Calculated properties

crystal, method, remark, DH_298 (bond dissociation enthalpy) [kJ mol⁻¹], reaction entropy at 298 K and 1 bar [J/(mol K)]
gas-phase reaction ZrCl3(NEt2) → ZrCl2(NEt2) + Cl, PBE0-D3(BJ), not checked against measurements, 485.4, 141